DFT-r2SCAN predicts that NbRhPt14 (space group #123) has a distance between the nearest niobium and platinum atoms of 2.75 angstrom, a shortest Pt–Pt distance of 2.75 angstrom and a distance between the nearest rhodium and platinum atoms of 2.76 angstrom.